We ran HSE06+D3(BJ) on TeOH₂ in Pca2₁, No. 29 and found that its calculated energy band gap is 2.02 eV.

When ordered LaHg₀.₇₅Zn₀.₂₅ in P4/mmm, No. 123 (at 8 GPa) is calculated with PBEsol, the wavenumber of the lowest-lying optical phonon at the Brillouin zone centre (negative if imaginary) is 44.93 cm-1.

When B2 CoSi is calculated with PBEsol, the magnetization M is 0.24 μ_B/atom.

When Fr₂WOCl₅ in I4mm, No. 107 is calculated with PBEsol, the wavenumber of the lowest-lying optical phonon at the Brillouin zone centre (negative if imaginary) is 22.78 cm-1.